DFT results

[r²SCAN] GeSSe, 2D sheet (remark: doubtful): E_vac − E_CBM = 5.59 eV
[HSE] (11-20) SnPbSSe surface (R3m), 8.4 Å thick layer: E_vac − E_CBM = 3.41 eV
[vdW-DF-cx] (010) BiIn2Ag3O6 surface (C2/m), 5.1 Å thick layer: E_vac − E_CBM = 3.68 eV
[GGA-PBE] (001) hafnium(IV) selenide surface (P2_1/c), 9.9 Å thick layer: E_vac − E_CBM = 4.31 eV